First-principles data

r2SCAN+rVV10//rev-vdW-DF2 predicts that the reaction 3 MoF6(g) + 7 SiH3CH3(g) → Mo3Si(s) + 6 SiF3CH3(g) + 10 H2(g) + CH4(g) (remark: this method missed its lab check, putting depositions too far uphill) has an electronic reaction energy of -23.44 eV, a reaction free energy with each gas at 1 bar (200 °C) of -27.13 eV, a reaction free energy with each gas at 1 bar (300 °C) of -27.85 eV and a reaction free energy with each gas at 1 bar (400 °C) of -28.58 eV.